Simulation summary

Within r²SCAN, an O atom (neighbours Ga at 1.91 Å (which has 4 O), Zn at 1.97 Å (4 O), Zn at 2.05 Å (5 O), In at 2.63 Å (6 O); 1.75 Å from the defect) at an O vacancy (charge +2; the missing O was bonded to 1 In, 1 Ga and 1 Zn; nearest metals Ga at 1.7 Å, Zn at 2.4 Å, In at 2.9 Å, Zn at 3.1 Å and In at 3.6 Å) in amorphous InGaZnO4 (cooled at 270 K/ps) (remark: not checked against measurements; a learned potential made the glass; the structure isn't a minimum in HSE06; without the cell's charged background, about 0.2 eV higher per unit of positive charge; with the core hole its sign may differ) is found to have an initial-state oxygen 1s core-electron binding energy minus its mean value in the film without defects of 0.64 eV and an O 1s BE shift (initial state only, same atom, defective minus pristine) of 0.71 eV.